First-principles data

Calculations on a surface Zn atom (bonded to 3 O, and to N of the adsorbate; 1.1 Å below the adsorbate-free surface's top heavy atom) beside the adsorbed product of the step O-Sn(NMe2)3* + H2O → O-Sn(NMe2)2(OH)* + HNMe2 (earlier: Sn(NMe2)4 binds at O-H and loses NMe2 as HNMe2) on (0001)-oriented wurtzite-phase ZnO, surface-hydroxylated to 5.6 bridging OH groups/nm² (coverage 0.92 per nm²) with HSE06 ΔSCF on r2SCAN+rVV10 geometries (remark: its lab check passed, but had no case like this; the slab has an unscreened polarization field; the slab's own field lowers the top's lines by roughly 0.2 eV against the substrate's; its calibration, in a metal, may not carry over; the product may have lower forms) yield a Zn 2p3/2 core-level binding energy (CLBE, from the surface's pre-adsorption vacuum level, aligned to one measured peak) of 1024.38 eV.